Ca2Si3 in Cmcm / r²SCAN / root-mean-square Fermi velocity 5.11 10⁵ m/s / plasma frequency along a 2.46 eV / plasma frequency along b 1.97 eV / plasma frequency along c 5.38 eV
CoBe2 in I4/mmm / r²SCAN / root-mean-square Fermi velocity 5.83 10⁵ m/s